DFT results

## the aqueous equilibrium [As(OH)3] + Cl⁻ + H⁺ ⇌ [AsCl(OH)2] + H2O
r2SCAN-D4/SMD//B3LYP-D4 with no outer waters and a literature proton hydration energy results
remark: not checked against measurements, and ωB97M-V/SMD's mean absolute error on binding constants is 8.1 log units
log10 of the equilibrium constant at 25 °C: 3.9

## baddeleyite-type HfO2, F in an interstitial position next to Al on the Hf site, charge -2, on the O site with 3 Hf at 2.04 to 2.14 Å, atom: Al with 5 O at 1.83 to 2.13 Å, part of the defect
r2SCAN ΔSCF results
remark: such values missed their lab check, which had only other elements
core-level Al 2p binding-energy shift (relative to Al on Hf's site at charge -1): -0.18 eV
initial-state part of the Al 2p shift (relative to Al on Hf's site at charge -1): -0.23 eV
final-state (screening) part of the Al 2p shift (relative to Al on Hf's site at charge -1): 0.05 eV